Formula; Symmetry; Method; Result
cubic NiRhPtZn; F-43m, #216; r²SCAN; "mean Bader basin volume (Ni) 10.1 Å³; mean Bader basin volume (Rh) 15.2 Å³; mean Bader basin volume (Pt) 17.8 Å³; mean Bader basin volume (Zn) 9.9 Å³"
monoclinic La3Fe2C6; P2_1/m, #11; r²SCAN; "mean Bader basin volume (La) 21.0 Å³; mean Bader basin volume (Fe) 13.9 Å³; mean Bader basin volume (C) 12.4 Å³"